Simulation summary

* Ag4TeSe (#4): SCAN+rVV10 calculated band gap 0.0 eV
* Sc2In2Al3N7 (#160): DFT (r2SCAN) calculated band gap 1.3 eV
* BeO (#223), 10 GPa: PBE0 calculated band gap 8.0 eV [experiment: BeO (P63mc) at ambient pressure: band gap 10.6 eV]
* BaTiO3 (#148): evGW0@PBEsol calculated band gap 6.0 eV [experiment: BaTiO3 (perovskite, P4mm): band gap 3.3 eV (approximate)]
* TiPt2Se5Te (#8), in the unit cell of ZrPt2Se5Te: HSE06+D3(BJ) calculated band gap 0.3 eV
* RbNaBe2P2 (#99): hybrid DFT (HSE06) calculated band gap 1.4 eV
* K2ZrRuO6 (#225): DFT-PBEsol calculated band gap 0.0 eV
* AlSiCN (#156), +2.4% biaxial strain parallel to (0001), zero out-of-plane strain: r²SCAN50 calculated band gap 7.2 eV